Simulation summary

Formula & Symmetry & Case & Theory & Remark & Result \\
\hline
reaction of [InCl$_{2}$(H$_{2}$O)$_{4}$]⁺ with Cl⁻ in water to give dissolved [InCl$_{3}$(H$_{2}$O)$_{3}$] and H$_{2}$O & - & - & ωB97M-V/SMD//B3LYP-D4 with 12 explicit outer waters & this method missed its lab check; the method's mean absolute error on like measurements is 1.8 log units & base-10 logarithm of the binding constant K at 25 °C -4.1; Δ$_{r}$G⦵(25 °C) 23.6 kJ/mol \\
monoclinic (P21/c) ZrO$_{2}$ where Gd and Si occupy 12.5% and 6.25% of the cation sites and compensating vacancies occupy 3.12% of the O sites & - & 0 GPa, Zr$_{26}$Gd$_{4}$Si$_{2}$O$_{62}$ quasirandom supercell, single configuration & HSE06 on r²SCAN+rVV10 geometries & not checked against measurements; the polar phase is strongly distorted & ΔE relative to the polar Pca2_1 phase -20.4 meV per formula unit \\
pristine ruthenium (0001) substrate & - & surface Ru atom (bonded to 9 Ru, and to Al of the adsorbate; level with the adsorbate-free surface's top heavy atom; one of 2 alike) beside reacted AlHMe2 (split into CH4Al (on Ru) and CH3 (on Ru)), surface concentration Γ = 0.99 nm⁻² & RPBE ΔSCF on r²SCAN+rVV10 geometries & its lab check passed, but had no case like this; other products may be lower & Ru 3d5/2 binding energy (referenced to the Fermi level, calibrated to one measured line) 279.56 eV; Ru 3d5/2 chemical shift referenced to the substrate's own Ru 3d5/2 line -0.44 eV \\
the gas-phase dissociative electron attachment e⁻ + YCl3(CO) → YCl2(CO) + Cl⁻ & - & - & CCSD(T)//ωB97X-D3(BJ) & not checked against measurements & 0 K thermochemical limit for the reaction 1.71 eV \\
(10$\bar{1}$0) face of AlN whose topmost Al atoms each carry one NH$_{2}$ and whose topmost N atoms each carry one H & - & band of the wag of NH2 bonded to Al and Hf (mixed with the twist of NH2 bonded to Al and Hf; one mode per cell) at the reacting site after the step N-H* + Hf(NMe2)4 → N-Hf(NMe2)3* + HNMe2, slab model with a cell area of 0.9 nm² & DFT-PBEsol & the product may have lower forms & wave number (harmonic) 801 cm-1 \\
gaseous CFCl2Br & - & name: bromodichlorofluoromethane & binary-encounter-Bethe (BEB) theory on Hartree-Fock orbitals with an ωB97M-V threshold & not checked against measurements & total electron-impact ionization cross section Q$_{ion}$(12 eV) 0.123 Å²; total electron-impact ionization cross section Q$_{ion}$(15 eV) 1.28 Å²; total electron-impact ionization cross section Q$_{ion}$(20 eV) 3.83 Å²; total electron-impact ionization cross section Q$_{ion}$(30 eV) 7.60 Å²; total electron-impact ionization cross section Q$_{ion}$(50 eV) 10.9 Å²; total electron-impact ionization cross section Q$_{ion}$(70 eV) 11.7 Å² \\
missing O atom near the interface of amorphous HfO$_{2}$ with amorphous In$_{3}$GaZn$_{2}$O$_{8}$ & - & 2.9 Å into the amorphous In3GaZn2O8 from interface 1, total charge 0, reaction: the O vacancy + H2 → 2 H on its cations & RPBE & one path at one site in one model; not checked against measurements & transition-state energy, E$_{TS}$, with the bare neutral site and H$_{2}$ in the gas phase as the energy zero 2.62 eV; final-state energy on the reaction path, measured from the unreacted neutral site and isolated H$_{2}$ 1.62 eV \\
a-In–Ga–Zn–O with cation ratio In:Ga:Zn = 2:3:1 & - & O atom (bonded to 2 Ga and 1 Zn; to 2 Ga and 2 Zn without the defect; 2.46 Å from the defect) at an O vacancy holding one H (charge +1; as H on metal; the missing O was bonded to 1 In, 2 Ga and 1 Zn; nearest metals Ga at 2.0 Å, Ga at 2.2 Å, Zn at 2.2 Å, In at 2.6 Å and Ga at 2.9 Å) & HSE06 on r²SCAN geometries & such values missed their lab check; a learned potential made the glass; includes a lasting rearrangement of the glass & NQCC C_Q for ¹⁷O 6.32 MHz \\
amorphous InGaZnO4 (cooled at 270 K/ps) & - & 96 O atoms, defect-free, quenched sample 3 & DFT (r2SCAN) & such values missed their lab check; a learned potential made the glass & ¹⁷O C_Q magnitude averaged over all sites 3.82 MHz; ¹⁷O QCC C_Q (mean magnitude over the 48 oxygen atoms coordinated to 3 metal centers) 4.96 MHz; ¹⁷O QCC C_Q (mean magnitude over the 47 oxygen atoms coordinated to 4 metal centers) 2.58 MHz \\
gas-phase reaction Si(CH3)2(N(CH3)2)2 + SiH(NH2)3 → SiH(CH3)2(N(CH3)2) + Si(NH2)3(N(CH3)2) & - & second reactant: a molecular model of a hydride on nitride; surface modeled: silicon nitride & ωB97X-D3(BJ) & - & R_Si–N (reacting bond in reactant 1) 1.73 Å; Mayer bond order of the reacting Si-N bond in the first reactant 1.09; atomic charge of Si in the first reactant from Hirshfeld population analysis 0.43 e; internuclear distance of the reacting Si–H bond in the second reactant 1.49 Å; second-reactant Mayer bond order for the Si–H bond that undergoes reaction 0.95; Hirshfeld charge of the silicon atom in the second reactant 0.42 e \\
Cr(CO)$_{6}$ adsorbed on Cl-terminated Si(100)-(2×1) with one Cl per dimer atom & - & molecular adsorption, coverage 0.85 nm⁻² & HSE06-D3//r²SCAN+rVV10 & not checked against measurements & ΔE$_{ads}$ (negative means binding) -0.36 eV \\
gaseous AlH(AsH3)⁻ & - & doublet, rearranged, anion of: (arsine)hydridoaluminium & ωB97X-D3(BJ) & - & shortest Al–H distance 1.630 Å; r(Al-As) 2.502 Å \\
reaction SiN(CH3)2* + H* → HN(CH3)2* + Si* on Ru/Si-terminated CsCl-type RuSi(110) & - & - & harmonic transition-state theory on optB88-vdW//rev-vdW-DF2 & the same calculation in rev-vdW-DF2 missed its lab check on barriers; the saddle is only one stage's, and another may be higher; DFT didn't follow the whole path & log₁₀(k$_{1}$/s⁻¹), forward step, per site with θ = 1 for each adsorbed reactant, T = 200 °C -5.8; log₁₀(k$_{1}$/s⁻¹), forward step, per site with θ = 1 for each adsorbed reactant, T = 300 °C -2.7; log₁₀(k$_{1}$/s⁻¹), forward step, per site with θ = 1 for each adsorbed reactant, T = 400 °C -0.4; log10 of the backward rate constant in site⁻¹ s⁻¹ at 300 °C and unit coverages 3.8 \\
gas-phase oxidative addition of H$_{2}$O to IrCl(CO)$_{2}$ to form IrH(OH)Cl(CO)$_{2}$ & - & - & ωB97M-V//ωB97X-D3(BJ) & - & Eckart tunneling correction factor for the highest transition state at 100 °C 2.6; Eckart tunneling correction factor for the highest transition state at 200 °C 1.8; Eckart tunneling correction factor for the highest transition state at 300 °C 1.5; Eckart tunneling correction factor for the highest transition state at 400 °C 1.3 \\
monoclinic (P21/c) HfO2 with La on 12.5% of the cation sites and compensating vacancies on 3.12% of the O sites, with the dopants clustered on neighbouring sites & - & no external stress, supercell composition Hf$_{28}$La$_{4}$O$_{62}$ & DFT (LDA) & not checked against measurements & minimum pseudocubic lattice parameter 5.129 Å; intermediate pseudocubic lattice constant 5.145 Å; longest pseudocubic lattice constant 5.289 Å \\
Na$_{2}$Li$_{5}$Sn$_{4}$ & R$\bar{3}$m & crystal structure from r2SCAN & r²SCAN + Boltzmann transport with a constant relaxation time & this method missed its lab check on Hall coefficients for a constant mean free path; so anisotropic that a polycrystal's value can lie far from the mean; numerically unsure, as it hardly conducts in one direction & ordinary R$_{H}$ (B ∥ a, B → 0, 295 K) -1.03 ×10⁻¹⁰ m³/C; R$_{H}$ (ordinary, B → 0, B ∥ c, T = 295 K, negative if electron-like) -1.98 ×10⁻¹⁰ m³/C; ordinary ⟨R$_{H}$⟩ (295 K, B → 0, orientation average) -1.35 ×10⁻¹⁰ m³/C \\